{"formula": "Ni2Co3Fe", "sg": "C2/m", "xc": "DFT (PBEsol)", "lowest optical phonon frequency at Γ (imaginary shown as negative) [cm-1]": 121.5}
{"formula": "IrTiSc", "sg": "P31m", "case": "W atom occupying a Ti lattice site, substituted fraction x = 1/9", "xc": "HSE06 hybrid DFT", "ΔE_sub [eV]": 1.13}
{"formula": "La8Ge5Sn", "sg": "I-4", "xc": "r²SCAN+SOC", "density of states within about 0.4 eV of the Fermi energy [states/eV per atom]": 0.396}
{"formula": "CaSnO3", "sg": "Cmcm", "case": "(110) surface, 12.0 Å film", "xc": "HSE06 hybrid DFT", "surface formation energy [J m⁻²]": 1.55}
{"formula": "Mg2CdZnO4", "sg": "P3m1", "xc": "HSEsol", "calculated band gap Eg [eV]": 2.16}
{"formula": "Co2CsP2(100) slab", "sg": "I4/mmm", "case": "film thickness 5.5 Å", "xc": "MGGAC", "work function Φ [eV]": 3.50}
{"formula": "Pd4HfSc3(11-20) slab", "sg": "R-3m", "case": "film thickness 11.6 Å", "xc": "r2SCAN meta-GGA", "work function Φ [eV]": 3.62}
{"formula": "CaCsBr3(100) slab", "sg": "Cmcm", "case": "film thickness 6.4 Å", "xc": "r2SCAN meta-GGA", "calculated band gap Eg [eV]": 3.86}
{"formula": "Ti2MgCaO6", "sg": "R3", "case": "Cu atom occupying a Mg lattice site, substituted fraction x = 1/4", "xc": "HSE06 hybrid DFT", "remark": "doubtful: it includes the strain energy of another functional's geometry", "ΔE_sub [eV]": 4.88}
{"formula": "Zn3Sn2SiO9", "sg": "C2", "xc": "DFT (PBEsol)", "V/N [Å³ per atom]": 15.4}
{"formula": "MoSi3C4", "sg": "Cm", "case": "(010) surface, 4.6 Å film", "xc": "r2SCAN meta-GGA", "density of states within about 0.2 eV of the Fermi energy [states/eV per atom]": 0.161}
{"formula": "VFe2Ga", "sg": "Fm-3m", "case": "Zn substituting for Ga, 1 in 8", "xc": "r2SCAN meta-GGA", "lattice parameter a [Å]": 5.661, "mean dopant–neighbour distance over the 8 closest atoms [Å]": 2.459, "volumetric strain based on volume per atom [%]": -0.081}